formula & symmetry & case & method & remark & result \\
\hline
NiPtGe & P4/nmm, tetragonal & - & PBEsol & - & volume 13.4 Å³ per atom \\
V4Ta2TiZrGe4 & Pmm2, orthorhombic & 2/2 SL & r2SCAN & - & energy of formation -0.57 eV per atom \\
Ag2Y2Sr2SeSTe4 & Amm2, orthorhombic & - & PBEsol & - & volume 27.1 Å³ per atom \\
NaLiCa2Cl6 & R3 & 2 + 2 superlattice & MACE-MPA-0 (machine-learned potential) & - & energy of formation -2.27 eV per atom \\
Mo2Nb2C3 & R-3m, rhombohedral & 2/2 SL & PBEsol & - & density of states within about 0.4 eV of the Fermi level 0.457 states/eV per atom \\
nickel(II) telluride & - & 2D sheet, two monolayers stacked with a 180° twist, tellurium above nickel & HSE06+D3(BJ) & - & calculated band gap 0.00 eV \\
YSiGe & P6/mmm, hexagonal & 2/2 SL & r2SCAN+D3(BJ)+SOC & - & energy of formation -0.55 eV per atom \\
ZnSiSbAs & Pc, monoclinic & 2/2 SL & PBEsol & doubtful & hole mass (harmonic mean over directions) 0.121 m_e \\
Ni2AsSe2 & - & 2D sheet, two monolayers stacked with a 180° twist, selenium above arsenic & LDA & - & density of states within about 0.2 eV of the Fermi level 0.562 states/eV per atom \\
NiMnZr8 & C2/m, monoclinic & 1/1 SL & PBEsol & - & volume 19.6 Å³ per atom \\
Al2Co3Fe & P4/mmm, tetragonal & - & r2SCAN & - & density of states within about 0.4 eV of the Fermi level 0.277 states/eV per atom; spin polarisation near the Fermi level 19.56 %; largest spin moment on one atom 2.962 μB \\
Ir2Rh4Al3Ga3 & Pmmm & 1 + 1 superlattice & r2SCAN & - & energy of formation -0.88 eV per atom \\
CdMgSe2 & C2/m, monoclinic & - & HSE06 & doubtful: it includes the strain energy of another functional's geometry & energy of formation -0.99 eV per atom \\
KLuF4 & P4/mmm, tetragonal & - & r2SCAN & - & median energy of the optical transitions 13.92 eV \\
SnPbTeSe & Pc, monoclinic & 2/2 SL & MS-B86bl & - & volume 32.3 Å³ per atom \\
AgNiCo4 & Amm2, orthorhombic & - & PBEsol & - & lattice constant a 3.611 Å; lattice constant b 3.616 Å; lattice constant c 10.52 Å; density 9.728 g/cm³; mean distance to the nearest neighbour 2.434 Å; mean distance from Co to its 12 nearest neighbours 2.525 Å \\
InTlNb6 & P-4m2, tetragonal & 2/2 SL & r2SCAN & - & volume 18.8 Å³ per atom \\
cubic perovskite yttrium orthoaluminate & Pm-3m, cubic & - & r2SCAN & - & calculated band gap 3.42 eV \\
SnCr6Ge & P-6m2, hexagonal & 1/1 SL & AM05 & doubtful: it includes the strain energy of another functional's geometry & energy of formation 0.21 eV per atom \\
Fe3Mo & Cmcm, orthorhombic & - & PET-OMat-S (machine-learned potential) & - & energy of formation 0.06 eV per atom \\
Pt2Ag & P-3m1 & - & r2SCAN & - & energy of formation -0.02 eV per atom \\
Co8FeAg & P2/m & 1 + 1 superlattice & r2SCAN & - & calculated band gap 0.00 eV \\
TaCoMo & Imma & 1 + 1 superlattice & HSE06 & - & density of states within about 0.4 eV of the Fermi level 0.701 states/eV per atom \\
TiZrTe4 & P2/m, monoclinic & - & r2SCAN+D3(BJ) & - & mean distance from Zr to its 6 nearest neighbours 2.879 Å \\